With ωB97M-V//ωB97X-D3(BJ), we obtain for dissociative electron attachment to gas-phase BCl2(NH3) producing BCl2⁻ and NH3 (remark: not checked against measurements) a thermodynamic threshold energy at 0 K of -0.36 eV.
With B2GP-PLYP-D3(BJ)//ωB97X-D3(BJ), we obtain for CCl2I⁻ formation by electron attachment to gas-phase CHCl2I with loss of a neutral hydrogen atom (remark: not checked against measurements) a thermodynamic threshold energy at 0 K of 1.72 eV.
With B2GP-PLYP-D3(BJ)//ωB97X-D3(BJ), we obtain for the gas-phase dissociative electron attachment e⁻ + PH2(OtBu) → PH2⁻ + OtBu (remark: not checked against measurements) a thermodynamic threshold energy at 0 K of 2.24 eV.
Calculations on the gas-phase dissociative electron attachment e⁻ + GaHMe → GaMe + H⁻ with B2GP-PLYP-D3(BJ)//ωB97X-D3(BJ) (remark: not checked against measurements) yield a thermodynamic threshold energy at 0 K of 1.03 eV.
Calculations on electron-induced dipolar dissociation (DD) of an isolated NH molecule into N⁺ and H⁻ with CCSD(T)//ωB97X-D3(BJ) (remark: not checked against measurements) yield a thermodynamic threshold energy at 0 K of 17.11 eV.
With PBE0-D3(BJ)//ωB97X-D3(BJ), we obtain for the gas-phase dissociative ionization e⁻ + GaH2(NEt2) → GaH2⁺ + NEt2 + 2 e⁻ (remark: not checked against measurements) a thermodynamic threshold energy at 0 K of 10.28 eV.
Calculations on the gas-phase ion-pair formation e⁻ + allyl → C2H3⁺ + CH2⁻ + e⁻ (parent molecule: allyl radical) with ωB97M-V//ωB97X-D3(BJ) (remark: not checked against measurements) yield a thermodynamic threshold energy at 0 K of 13.14 eV.
With B2GP-PLYP-D3(BJ)//ωB97X-D3(BJ), we obtain for dissociative ionization of gaseous Mo(PH3) to Mo + PH3⁺ + 2 e⁻ by electron impact (remark: not checked against measurements; a species has a lower, rearranged form) a thermodynamic threshold energy at 0 K of 9.93 eV.
Calculations on the gas-phase dissociative electron attachment e⁻ + BMe2(OAc) → BMe(OAc) + CH3⁻ with ωB97M-V//ωB97X-D3(BJ) (remark: not checked against measurements) yield a thermodynamic threshold energy at 0 K of 3.49 eV.
Calculations on the gas-phase dissociative ionization e⁻ + SbH(NHMe)2 → SbH(NHMe) + NHMe⁺ (rearranged) + 2 e⁻ with PBE0-D3(BJ)//ωB97X-D3(BJ) (remark: not checked against measurements) yield a thermodynamic threshold energy at 0 K of 8.42 eV.
Calculations on electron-impact dissociative attachment of TiFCl3 gas forming TiFCl2 and Cl⁻ with ωB97M-V//ωB97X-D3(BJ) (remark: not checked against measurements; unsure, as CCSD(T) disagrees) yield a thermodynamic threshold energy at 0 K of 0.08 eV.
Calculations on the gas-phase ion-pair formation e⁻ + TiCl3(NSi2H6) → TiCl2(NSi2H6)⁺ (rearranged) + Cl⁻ + e⁻ with PBE0-D3(BJ)//ωB97X-D3(BJ) (remark: not checked against measurements) yield a thermodynamic threshold energy at 0 K of 7.78 eV.
With ωB97M-V//ωB97X-D3(BJ), we obtain for the Ga(OAc)⁺ + OAc + 2e⁻ channel in electron ionization of gas-phase Ga(OAc)2 (remark: not checked against measurements) a thermodynamic threshold energy at 0 K of 11.28 eV.
Calculations on the dissociation of gas-phase CF3CH2I on electron capture into neutral F and a loose fragment complex of overall formula CH2ICF2⁻ (parent molecule: 1,1,1-trifluoro-2-iodoethane) with CCSD(T)//ωB97X-D3(BJ) (remark: not checked against measurements) yield a thermodynamic threshold energy at 0 K of 1.67 eV.
With ωB97M-V//ωB97X-D3(BJ), we obtain for the gas-phase dissociative ionization e⁻ + SiF3(acac) → SiF3⁺ + acac + 2 e⁻ (acac: acetylacetonato) (remark: not checked against measurements) a thermodynamic threshold energy at 0 K of 13.84 eV.
Calculations on the gas-phase electron-impact dissociative ionization Cu(C2H4) + e⁻ → Cu⁺ + C2H4 + 2e⁻ with B2GP-PLYP-D3(BJ)//ωB97X-D3(BJ) (remark: not checked against measurements) yield a thermodynamic threshold energy at 0 K of 8.05 eV.